Simulation summary

[ωB97M-V//ωB97X-D3(BJ)] Si(SiCl3)(g) + e⁻ → Si(g) + SiCl3⁻(g) (remark: not checked against measurements): thermodynamic threshold (T = 0 K) = -0.22 eV
[harmonic transition-state theory on optB88-vdW//rev-vdW-DF2] SiI3N(C(CH3)(NCH3))(CH3)(a) fragmentation to SiI2N(C(CH3)(NCH3))(CH3)(a) + I(a) on (111)-oriented CoSi2 with a terminating layer of Si (remark: the same calculation in rev-vdW-DF2 missed its lab check on barriers): common logarithm of the rate constant of the back reaction in s⁻¹ per site, at 300 °C and unit coverages = -7.3, log10 γ at 300 °C, γ = reaction probability per gas-surface collision = -2.3
[rev-vdW-DF2] AlFI* on Al-terminated Al3Ti(110): net Bader charge of the adsorbate = -0.73 e, ΔΦ upon adsorption (1 adsorbate per 1.4 nm²) = 0.26 eV, highest harmonic vibrational frequency of the adsorbate = 480 cm^-1
[PW6B95-D3(BJ)//ωB97X-D3(BJ)] intermediate in the gas-phase exchange of ligands between TaBr5 and AlH3 to give TaHBr4 and AlH2Br, spin multiplicity 1, containing both the breaking and the forming bonds (remark: not checked against measurements): 298 K enthalpy referenced to the isolated reactants = -138.2 kJ/mol
[PBEsol at r²SCAN's lattice] wurtzite gallium(III) nitride, complex formed by B on the Ga site and Mg on the Ga site, charge -1, C1 symmetry, local vibrational mode: the 3rd highest of 8 (remark: may lie within the host's longitudinal optical band): harm. freq. = 734 cm^-1
[scalar-relativistic ωB97M-V] an isolated pair of neutral As and Hg atoms, lowest electronic state found, head-on collision, by centre-of-mass energy (remark: not checked against measurements): closest-approach distance at 1 eV = 2.205 Å, closest-approach distance at 3 eV = 1.953 Å, closest-approach distance at 10 eV = 1.692 Å, closest-approach distance at 30 eV = 1.443 Å, closest-approach distance at 100 eV = 1.172 Å, closest-approach distance at 300 eV = 0.935 Å
[HSE06-D3(BJ)//r²SCAN+rVV10] fluorinated (010)-oriented beta-phase Ga2O3, fluorine areal density 11.6×10¹⁴ cm⁻², ligand transfer F* + SnCl4 → Cl* + SnFCl3, which hands Cl to a top Ga atom (originally bonded to 3 F and 2 O), in-plane supercell area: 1.37 nm2 (remark: not checked against measurements; the surface is metastable, as it has a lower form): adsorption energy E_ads prior to reaction, with negative values for exothermic adsorption = -1.33 eV, E_rxn, isolated reactants to isolated products = -0.10 eV, energy of reaction from the isolated reactants to the adsorbed products, without desorption = -1.47 eV, desorption energy of the volatile product = 1.37 eV
[TASK on r²SCAN+rVV10 geometries] capacitor stack at 0 V (film: wurtzite Al0.67Sc0.33N (0001), both electrodes: W-terminated WN (0001)), 8 cation monolayers, alloy ordered with zigzag chains of the minor cation, misfit taken up by straining the NiAs-type WN, atomically abrupt interfaces, no domain walls (remark: not checked against measurements): Ez in the film (+z along the out-of-plane polarization) = 5.9 MV/cm
[HSE06 + Boltzmann transport with a constant relaxation time] BaAl2Ge2 (space group I4/mmm, No. 139), DFT-r2SCAN optimised crystal structure (remark: the same calculation in r2SCAN missed its lab check on Hall coefficients for a constant mean free path): 295 K ordinary Hall coeff. (low field, B along a, − for electrons, + for holes) = 11.3 ×10⁻¹⁰ m³/C, low-field ordinary Hall coefficient RH at 295 K for B ∥ c = -2.01 ×10⁻¹⁰ m³/C, orientation-averaged normal Hall coefficient at 295 K (low field, negative for n-type conduction) = 6.87 ×10⁻¹⁰ m³/C
[r²SCAN+rVV10] a free-standing (011) film of 8 cation layers cut from antipolar orthorhombic (Pbca) ZrO2, indexed on a 10.1 × 5.3 × 5.1 Å cell, with 3 H2O taken up on each face per 74 Å² cell (remark: this method missed its lab check): surface energy per unit area (mean of both faces, relative to the crystal and free H2O at 0 K) = 0.67 J/m^2, ΔE per adsorbed H2O with respect to the clean film (negative when adsorption is favored) = -1.969 eV
[HSE06-D3(BJ)//r²SCAN+rVV10] methylated amorphous SiO2 (a model of SiOCH), with 2.8 Si-CH3 and 1.4 OH per nm², carrying the product of O-H* + Mo(NtBu)2(NMe2)2 → O-Mo(NtBu)2(NMe2)* + HNMe2, reaction Mo(NtBu)2(NMe2)* + H2 → MoH(NtBu)2* + HNMe2, 1.45 nm² cell (remark: not checked against measurements; one patch of a glass that a learned potential made; the reference surface relaxed to a lower form; the slab may have a lower form): transition-state energy relative to the adsorbed state = 1.33 eV, transition-state energy referenced to the reactants at infinite separation = 1.25 eV, ΔEr for forming the adsorbed products from the non-interacting reactants = -0.44 eV, ΔE, separated reactants → separated products = 0.64 eV, E_des of the gaseous product = 1.08 eV
[RPBE on rescaled r²SCAN geometries] Ru (space group P63/mmc), cleavage through a sheet of interstitial H in the (0001) plane, 15.79 H per nm² or 1 per primitive cell of the plane, neutral cell, cut between atomic planes 2.13 Å apart (remark: not checked against measurements): W_sep(with H) − W_sep(pure) per H atom for rigid cleavage = -0.80 eV, critical stress σc for rigid cleavage, estimated at the r²SCAN peak-stress opening = 27.2 GPa, relative change in peak traction compared with the pure crystal, estimated at the r2SCAN peak opening = -20.2 %
[PBE0-D3(BJ)//ωB97X-D3(BJ)] gaseous Bi(NMe2)2, name: bis(dimethylamido)bismuth (remark: not checked against measurements): ionisation energy (vertical) = 6.43 eV, adiabatic ionization potential = 6.10 eV, vertical EA = 0.83 eV, adiabatic electron affinity (AEA) = 1.24 eV, vertical detachment energy (VDE) of the anion = 1.42 eV
[DFT-r2SCAN] amorphous InGaZnO4 of low density (4.75 g/cm³), O atom (bonded to 4 Zn; 3.64 Å from the defect) at an O vacancy (charge 0; the missing O was bonded to 1 In and 2 Ga; nearest metals Ga at 1.5 Å, In at 1.9 Å, Ga at 2.7 Å, Zn at 3.2 Å and Zn at 3.3 Å) (remark: such values missed their lab check; a learned potential made the glass): NQCC C_Q for ¹⁷O = 3.16 MHz, quadrupole asymmetry parameter η = 0.43
[r²SCAN+rVV10] Si28B24N54C8H10 model of amorphous SiBCN with 8 at.% hydrogen, one CH4 molecule (remark: not checked against measurements; the glass is a bond-switching model; for the intact gas, which may also react with the glass): median Ea for permeation (highest transition state on the easiest route through the glass vs. the free gas, n = 5 cells) = 1.95 eV, ZPE-corrected permeation barrier (highest point on the lowest-barrier path through the glass, relative to the free gas, median of 5 cells) = 2.11 eV
[B2GP-PLYP-D3(BJ)//ωB97X-D3(BJ)] the gas-phase ion-pair formation e⁻ + HfEt(NMe2) → HfEt⁺ (rearranged) + NMe2⁻ + e⁻ (remark: not checked against measurements; the spin-orbit correction may lower a closed shell slightly too much): thermodynamic threshold (T = 0 K) = 9.92 eV
[HSE06-D3(BJ)//r²SCAN+rVV10] α-AlF3(01-12) at its sixfold-coordinated site, ligand transfer F* + SiCl3(CH3) → Cl* + SiFCl2(CH3), which hands Cl to a top Al atom (originally bonded to 6 F), in-plane supercell area: 1.92 nm2 (remark: not checked against measurements): adsorption energy E_ads prior to reaction, with negative values for exothermic adsorption = -0.80 eV, E_rxn, isolated reactants to isolated products = -0.17 eV, energy of reaction from the isolated reactants to the adsorbed products, without desorption = -1.37 eV, desorption energy of the volatile product = 1.21 eV
[r²SCAN+rVV10//rev-vdW-DF2] reaction Co(Me-amd)* → Co(CH3NC(CH3)NCH2)* + H* on Al/Co-terminated CoAl(110), Me-amd: N,N'-dimethylacetamidinate (remark: the same calculation in rev-vdW-DF2 missed its lab check; the energy of spin polarization is rev-vdW-DF2's; the slab's lower magnetic state isn't used): reaction barrier measured from the adsorbed reactant = 0.25 eV
[optB88-vdW//rev-vdW-DF2] HiPr-amd adsorbed on Cu(111), HiPr-amd: N,N'-diisopropylacetamidine (remark: the same calculation in rev-vdW-DF2 missed its lab check on binding energies): Gibbs adsorption energy within the harmonic approximation at 200 °C and 10 Pa = 0.18 eV, Gibbs adsorption energy within the harmonic approximation at 300 °C and 10 Pa = 0.47 eV, Gibbs adsorption energy within the harmonic approximation at 400 °C and 10 Pa = 0.76 eV
[transition-state theory on r²SCAN-D4//PBE0-D3(BJ)] gas-phase reaction Rh(acnac)3 + NH3 → Rh(NH2)(acnac)2 + Hacnac, acnac: 4-methylamino-3-penten-2-onato (remark: not checked against measurements; the saddle lies below the separated products; the barrier from the reactants' complex may be much higher): decadic logarithm of the rate per molecule (s⁻¹) at T = 200 °C with 100 Pa of the co-reactant = -5.6, decadic logarithm of the rate per molecule (s⁻¹) at T = 300 °C with 100 Pa of the co-reactant = -2.8, decadic logarithm of the rate per molecule (s⁻¹) at T = 400 °C with 100 Pa of the co-reactant = -1.3
[HSE06 (relaxed in HSE06)] N-doped amorphous In-Zn-O (one N_O, In:Zn = 2:1), O site originally coordinated by three In atoms at 2.09, 2.09 and 2.12 Å (remark: a learned potential made the glass; not checked against measurements, and a related check on crystals missed; one site in one model): charge-state transition level (1+/0) under the CBM = -0.16 eV, charge-state transition level (1+/0) referenced to the VBM = 2.06 eV
[transition-state theory on optB88-vdW//r²SCAN+rVV10] hydroxylated monoclinic HfO2(-111), with 2.3 terminal OH and 2.3 bridging OH per nm², reaction HfCl4 → HfCl3* + Cl*, 1.31 nm² cell, gas at 10 Pa (remark: r2SCAN+rVV10 missed its lab check on sticking probabilities; a higher saddle may lie on the way; other bonds change too; the product can fall back, so it assumes a further step that takes 1 s): lg(r_net / s⁻¹) per site, competing pathways excluded, T = 150 °C = -1.5, lg(r_net / s⁻¹) per site, competing pathways excluded, T = 250 °C = -1.3, lg(r_net / s⁻¹) per site, competing pathways excluded, T = 350 °C = -1.2, lg(r_net / s⁻¹) per site, competing pathways excluded, T = 450 °C = -1.1
[r²SCAN ΔSCF on r²SCAN+rVV10 geometries] Ir(111), with a quarter layer of O in fcc hollows (2×2), O atom (bonded to C; one of 6 alike) of intact adsorbed dicobalt hexacarbonyl tert-butylacetylene, coverage 0.98 per nm² (remark: its lab check passed, but had no case like this; at best metastable, as a reacted form is lower; a charge-transfer final state, so the main line may lie higher): BE(O 1s) relative to the Fermi edge with single-line experimental calibration = 533.25 eV
[PBEsol with a finer k-mesh on r²SCAN+rVV10 geometries] hexagonal wurtzite GaN(0001) slab between the N-terminated (111) surfaces of two NbN electrodes shorted together, MFM stack with abrupt interfaces, single-domain FE of 8 cation layers, rock-salt-phase NbN strained to the FE lattice (remark: the same calculation in HSE06 missed its lab check; in GaN, electron barriers came out too high and hole barriers too low): electron barrier height for polarization directed away from the interface = 1.23 eV, Schottky barrier for electrons ΦBn (P toward the contact) = 0.89 eV, EF − EV at the interface that the polarisation points away from = 0.70 eV, hole barrier height for polarization directed toward the interface = 1.04 eV